Computed values

gaseous C7F8, name: octafluorotoluene; B2GP-PLYP-D3(BJ)//ωB97X-D3(BJ) (remark: not checked against measurements); anion vertical detachment energy 1.89 eV
gaseous GaH3(PMe3), name: trihydrido(trimethylphosphine)gallium; PBE0-D3(BJ)//ωB97X-D3(BJ) (remark: not checked against measurements; the ion is at best metastable); anion vertical detachment energy (the anion is in loosely held pieces) 1.21 eV
gaseous TaHF, name: fluorohydridotantalum; r2SCAN-D4//ωB97X-D3(BJ) (remark: not checked against measurements); anion vertical detachment energy 1.00 eV
gaseous MoO(acac), name: (acetylacetonato)oxomolybdenum; B2GP-PLYP-D3(BJ)//ωB97X-D3(BJ) (remark: not checked against measurements; spin-contaminated); anion vertical detachment energy 0.95 eV
gaseous Mo(NtBu)Br2, name: dibromo(tert-butylimido)molybdenum; B2GP-PLYP-D3(BJ)//ωB97X-D3(BJ) (remark: not checked against measurements; a ground state's spin is unsure; spin-contaminated); anion vertical detachment energy 2.29 eV
gaseous Zr(SH), name: (sulfanyl)zirconium; B2GP-PLYP-D3(BJ)//ωB97X-D3(BJ) (remark: not checked against measurements); anion vertical detachment energy (the anion is rearranged) 1.46 eV
gaseous CrI, name: chromium monoiodide; CCSD(T)//ωB97X-D3(BJ) (remark: not checked against measurements; a ground state's spin is unsure; probably a little low, as the bonds to iodine come out too short); anion vertical detachment energy 1.48 eV
gaseous VI3, name: vanadium triiodide; B2GP-PLYP-D3(BJ)//ωB97X-D3(BJ) (remark: not checked against measurements; probably a little low, as the bonds to iodine come out too short); anion vertical detachment energy 3.52 eV
gaseous SiF3(OiPr), name: trifluoro(isopropoxy)silane; B2GP-PLYP-D3(BJ)//ωB97X-D3(BJ) (remark: not checked against measurements; the ion is at best metastable); anion vertical detachment energy 1.89 eV
gaseous ZnEtF, name: ethylfluorozinc; PBE0-D3(BJ)//ωB97X-D3(BJ) (remark: not checked against measurements; the ion is at best metastable); anion vertical detachment energy 0.94 eV
gaseous Rh(NH2)3, name: triamidorhodium; ωB97M-V//ωB97X-D3(BJ) (remark: not checked against measurements; spin-contaminated); anion vertical detachment energy 1.66 eV
gaseous ZrF4(PMe3), name: tetrafluoro(trimethylphosphine)zirconium; PBE0-D3(BJ)//ωB97X-D3(BJ) (remark: not checked against measurements; the ion is at best metastable); anion vertical detachment energy 0.92 eV
gaseous RhCl2(OH), name: dichloro(hydroxo)rhodium; r2SCAN-D4//ωB97X-D3(BJ) (remark: not checked against measurements); anion vertical detachment energy 3.44 eV
gaseous CF3C≡CF, name: tetrafluoropropyne; r2SCAN-D4//ωB97X-D3(BJ) (remark: not checked against measurements); anion vertical detachment energy 2.61 eV
gaseous RuCl(CO), name: carbonylchlororuthenium; ωB97M-V//ωB97X-D3(BJ) (remark: not checked against measurements); anion vertical detachment energy 2.70 eV
gaseous TaI3, name: tantalum triiodide; r2SCAN-D4//ωB97X-D3(BJ) (remark: not checked against measurements; probably a little low, as the bonds to iodine come out too short); anion vertical detachment energy 1.99 eV